Computed values

Within rev-vdW-DF2//r²SCAN+rVV10, the reaction O-In(NMe2)2* + H2O → O-In(NMe2)(OH)* + HNMe2 (co-reactant's ligand exchange; following O-H* + In(NMe2)3 → O-In(NMe2)2* + HNMe2; the grafted In is bonded to one O and one OH of the surface) on SiO2(101) (α-cristobalite, 4.9 single silanols/nm²) (lateral cell size 1.63 nm²) (remark: not checked against measurements; the starting surface has a lower form) is found to have a binding energy of the reactant to the surface (negative if bound) of -0.75 eV, a ΔE_rxn (separated reactants → separated products) of -0.13 eV, an E(adsorbed products before desorption) − E(separated reactants) of -0.90 eV and a volatile by-product desorption energy of 0.77 eV.